{"compound": "In2Mg2IBr3Cl2", "space_group": "Fmmm", "method": "r2SCAN", "remark": "doubtful: the cell and its end members may not have kept one structure", "ΔE_mix vs. P4/mmm MgInBr2Cl and P4/mmm MgInI2Cl [meV per atom]": 7.420}